Task: estimate the HSE06 hybrid DFT result for ordered CdAl0.75Ga0.25AsO in P1, triclinic.
Answer: formation enthalpy -0.97 eV per atom

Task: estimate the TM result for Cu4YZn2 in I4/mmm, tetragonal (remark: doubtful: it includes the strain energy of another functional's geometry).
Answer: formation enthalpy -0.21 eV per atom

Task: estimate the DFT-LDA result for Mg2Pd3Y in P4/mmm, tetragonal.
Answer: formation enthalpy -0.75 eV per atom

Q: What does HSE06 hybrid DFT give for Br5GaRb4 in I4, tetragonal?
A: The formation enthalpy is -1.66 eV per atom.

Task: estimate the HSE06 hybrid DFT result for Ba4Te3S in Pm-3m.
Answer: formation enthalpy -2.06 eV per atom

Task: estimate the HSE06 hybrid DFT result for RuMo3CN in Imm2 (remark: doubtful: it includes the strain energy of another functional's geometry).
Answer: formation enthalpy -0.02 eV per atom

Q: What does r2SCAN meta-GGA give for ordered HgS0.5Se0.5 in I-42d, tetragonal?
A: The formation enthalpy is -0.24 eV per atom.

Task: estimate the DFT (PBEsol) result for Ca2SeSnTe2 in C2/m, monoclinic (remark: doubtful: it relaxed to a cell whose proportions differ from the given one's by over 8%).
Answer: formation enthalpy -1.25 eV per atom

Task: estimate the DFT (PBEsol) result for Ag2HgSiTe4 in Pmn21, orthorhombic.
Answer: formation enthalpy -0.07 eV per atom

Task: estimate the HSE06 hybrid DFT result for AuCoPd2As2 in P-4m2 (remark: doubtful).
Answer: formation enthalpy -0.15 eV per atom

Task: estimate the r2SCAN+SOC result for PbRh2SiY2 in Imma, orthorhombic.
Answer: formation enthalpy -0.83 eV per atom

Task: estimate the DFT (PBEsol) result for CaAl2S4 in I422.
Answer: formation enthalpy -1.42 eV per atom

Task: estimate the mBEEF result for Hf2TiTe6 in R-3 (remark: doubtful: it includes the strain energy of another functional's geometry).
Answer: formation enthalpy -0.82 eV per atom

Task: estimate the PET-MAD-S 1.6 (machine-learned potential) result for Al2C2La in P-3m1, trigonal.
Answer: formation enthalpy -0.38 eV per atom

Q: What does optB88-vdW give for InGaSbAs in Cc (remark: doubtful: it includes the strain energy of another functional's geometry)?
A: The formation enthalpy is -0.17 eV per atom.

Q: What does DFT-LDA give for ordered In0.25Ga0.5Al0.25P0.5As0.5 in Cm, monoclinic (remark: doubtful: it includes the strain energy of another functional's geometry)?
A: The formation enthalpy is -0.35 eV per atom.

Q: What does PET-OMat-S (machine-learned potential) give for Cu2NiZn in P4/mmm, tetragonal?
A: The formation enthalpy is -0.12 eV per atom.

Task: estimate the r2SCAN meta-GGA result for Mn3MoRu2 in P4/mmm, tetragonal (remark: doubtful).
Answer: formation enthalpy -0.01 eV per atom

Task: estimate the r2SCAN+rVV10 result for Mg7S3Te4 in Imm2, orthorhombic (remark: doubtful: it includes the strain energy of another functional's geometry).
Answer: formation enthalpy -1.27 eV per atom

Task: estimate the DFT-LDA result for Zr2N2O in C2/m (remark: doubtful: it includes the strain energy of another functional's geometry).
Answer: formation enthalpy -2.46 eV per atom

Q: What does HSE06 hybrid DFT give for Ba3CaClSbTe2 in Immm, orthorhombic?
A: The formation enthalpy is -1.84 eV per atom.

Q: What does DFT-LDA give for Al8NiSc2 in P4/mmm, tetragonal?
A: The formation enthalpy is -0.52 eV per atom.

Q: What does PET-OMat-S (machine-learned potential) give for ordered Sn0.2Ge0.8S0.4Se0.6 in R3m, rhombohedral?
A: The formation enthalpy is -0.26 eV per atom.

Task: estimate the DFT (PBEsol) result for Li2S4SiZn in Pmn21, orthorhombic.
Answer: formation enthalpy -1.04 eV per atom

Task: estimate the MACE-MPA-0 (machine-learned potential) result for BSeTiZr in P-6m2, hexagonal.
Answer: formation enthalpy -0.99 eV per atom

Task: estimate the GAM result for CHf2N3Nb2 in Cmmm, orthorhombic.
Answer: formation enthalpy -0.57 eV per atom

Q: What does PET-OMat-S (machine-learned potential) give for AuZr2 in C2/m, monoclinic?
A: The formation enthalpy is -0.44 eV per atom.

Task: estimate the DFT (PBEsol) result for Mo2S5SeTi in P3m1, trigonal (remark: doubtful: it includes the strain energy of another functional's geometry).
Answer: formation enthalpy -1.05 eV per atom

Q: What does RPA@r2SCAN give for OsTa2 in P-3m1, trigonal?
A: The formation enthalpy is -0.32 eV per atom.

Q: What does PET-OMat-S (machine-learned potential) give for RbKHgP in P63mc?
A: The formation enthalpy is -0.14 eV per atom.

Q: What does r2SCAN meta-GGA give for Cd2SnO4 in C2/m?
A: The formation enthalpy is -1.46 eV per atom.

Task: estimate the DFT-LDA result for Au3Si in Pmmm, orthorhombic (remark: doubtful: it includes the strain energy of another functional's geometry).
Answer: formation enthalpy 0.06 eV per atom